Calculated properties

Crystal, Space group, Case, Functional, Remark, CBM effective mass [m_0]
CaRuO4, "I41/amd, No. 141", "(001)-plane biaxial strain: -3%, cell clamped out of plane", PBEsol, doubtful, 3.01
MgGeN2, "R-3m, No. 166", -, r²SCAN+D3(BJ), -, 0.41
Mg2Hg2S3Se, "R3m, No. 160", -, PBEsol, doubtful: the gap is so narrow that the bands may be inverted, 0.06
NbVO5, "Cc, No. 9", -, PBEsol, doubtful, 1.73
CuNCO, "P21/m, No. 11", -, LDA, -, 1.42
C18H12N4, "P-1, No. 2", pressurized to 1.5 GPa, HISS, -, 1.06
Mg2In2Se3Te2, "P-3m1, No. 164", -, rev-vdW-DF2, -, 0.27
Mg2CdZnTe4, Cm, "-1.5% uniaxial strain along [001], other dimensions held", HSE06, -, 0.16
C5N4, "R3c, No. 161", -, rev-vdW-DF2, doubtful, 2.35
alpha-alane (AlH3), -, -, vdW-DF-C09, -, 0.31
Sc3InAlN5, "R3m, No. 160", (10-10) in-plane biaxial strain of +1.5%, PBEsol, doubtful, 0.45
Cs2GeClBr5, "I4mm, No. 107", -, r2SCAN, -, 0.47
SnPbGe4Si10, "Amm2, No. 38", "(010)-plane biaxial strain: +1.5%, cell clamped out of plane", PBEsol, doubtful: the gap is so narrow that the bands may be inverted, 0.14
Cd2InBiO6, "R3, No. 146", -, rMGGAC, -, 0.18
CAsF5N2OSe2, P21/c, on the lattice of CAsF5N2OS2, r²SCAN+D3(BJ), -, 3.65
MgInCoCl6, "P312, No. 149", -, vdW-DF2, -, 1.94